At the DFT (PBEsol) level, HfZnGa$_2$ [#123] shows a density of states within about 0.4 eV of the Fermi level of 0.266 states/eV per atom. According to DFT (PBEsol), neutral nickel on the nitrogen site in La$_2$NiN$_2$ [#139] (25-atom simulation cell, with respect to the elemental phases) has a defect formation energy of 4.27 eV. According to HISS, Bi$_2$Sb$_4$Se$_4$Te$_5$ [#8] has a calculated smallest direct gap of 0.438 eV. According to HSEsol, Y$_3$Ga$_2$Ge$_2$ [#12] has a volume of 21.5 Å³/atom. According to rVV10, SnGeO$_3$ [#148] (remark: doubtful: differences from other cells or methods may come from unequal k-meshes, smearings or other settings) has a hole mass (harmonic mean over directions) of 0.631 m_e. At the DFT (r2SCAN) level, the (0 0 1) facet of Ti$_2$WCu$_4$Al [#11] (11.3 Å thick) shows a work function of 3.60 eV. At the DFT (r2SCAN) level, Mo6CoRh [Pm-3] shows a density of states within about 0.4 eV of the Fermi level of 0.968 states/eV per atom, a spin polarisation near the Fermi level of -8.94 %, a shear modulus (Hill average) of 108.1 GPa, a Young's modulus (Hill average) of 285.9 GPa, a largest spin moment on one atom of 1.804 μB and an energy of mixing from Mo3Rh and Mo3Co in the Pm-3n structure of -1.317 meV/atom. According to DFT (r2SCAN), an antimony-for-phosphorus substitution in MgPt$_5$P [#123] (1/4 substitution) has a density of states within about 0.4 eV of the Fermi level of 0.401 states/eV per atom. According to PET-MAD-S 1.6+D3(BJ) (machine-learned potential), a neutral interstitial hydrogen atom in Ga$_2$Si$_2$O$_7$ [#12] (33-atom simulation cell, with respect to the elemental phases) has a defect formation energy of 0.34 eV. At the DFT (r2SCAN) level, the (1 0 1) facet of MoPt$_5$Cu$_4$ [#123] (8.2 Å thick) shows a density of states within about 0.2 eV of the Fermi level of 0.728 states/eV per atom. According to HSE12, the (0 0 1) facet of LaFeF$_6$ [#225] (8.5 Å thick) has a calculated band gap of 5.78 eV. At the PET-OMat-S (machine-learned potential) level, the (1 1 0) facet of Nb$_5$In [#123] (9.6 Å thick) shows a surface energy of 1.81 J/m2. According to DFT (LDA), a (0001) film of Fe2Co3 (about 8 Å thick ({111} on the underlying cubic axes), with Ni for the outermost Co) has a work function of 4.75 eV. According to hybrid DFT (HSE06), the (1 1 0) facet of PtGaGe [#216] (6.3 Å thick) (remark: doubtful) has a density of states within about 0.2 eV of the Fermi level of 0.285 states/eV per atom. According to GW (G₀W₀@r²SCAN), KNiAu$_3$C$_6$N$_6$ [#149] has a calculated widest gap near the Fermi level of 3.545 eV and a calculated gap between filled and empty levels of 3.545 eV. At the DFT (r2SCAN) level, neutral platinum on the arsenic site (5-fold site) in BaPtAuAs$_2$ [#129] (simulation box of 30 atoms) shows a mean outward shift of the defect site's first shell of neighbours of 0.134 Å and a largest shift of a host atom of 0.152 Å. At the optB86b-vdW level, the (10-10) surface of Fe3As [P63/mmc] (4.3 Å film) shows a work function of 4.73 eV. At the DFT (PBEsol) level, the (0001) facet of VCo$_3$ [#166] (8.0 Å thick) (remark: doubtful) shows a density of states within about 0.2 eV of the Fermi level of 0.828 states/eV per atom, a spin polarisation near the Fermi level of -70.37 % and a largest spin moment on one atom of 1.194 μB. According to hybrid DFT (HSE06), the (1 0 1) facet of MnRh$_5$In$_4$ [#123] (12.4 Å thick) has a calculated band gap of 0.00 eV. According to DFT (LDA), an iron-for-indium substitution (next to 2 In and 10 Sr) in Sr$_7$In$_3$O$_2$ [#10] (1/6 substitution) has a density of states within about 0.4 eV of the Fermi level of 0.644 states/eV per atom, a spin polarisation near the Fermi level of -23.90 %, a net spin moment of the cell of 3.18 μB and a largest spin moment on one atom of 2.820 μB. At the hybrid DFT (HSE06) level, Ga substituting for Al in Sc3CoAl3Sn2 [P31m] (1 in 9) shows a density of states within about 0.4 eV of the Fermi level of 0.297 states/eV per atom. At the EAM (force field) level, Ni$_7$PtAl$_4$ [#6] (remark: doubtful: it relaxed to a cell whose proportions differ from the given one's by over 8%) shows a shear modulus (Hill average) of 31.50 GPa, a Young's modulus (Hill average) of 85.73 GPa, a highest zone-centre vibration of the computed cell of 322.6 cm⁻¹, an energy of mixing from Ni2Al and Pt2Al in the Pnma structure of -15.28 meV/atom, a Poisson's ratio (Hill average) of 0.361 and a longitudinal speed of sound in a polycrystal of 4.340 km/s. At the PET-OMat-S (machine-learned potential) level, an aluminum-for-tin substitution (4-fold site) in MgIr$_2$Sn$_2$ [#13] (1/12 substitution) shows a substitution energy of -0.58 eV. According to r²SCAN+rVV10, Cd substituting for Tl in KTlI2 [R-3m] (1 in 7) has a substitution energy of 1.46 eV.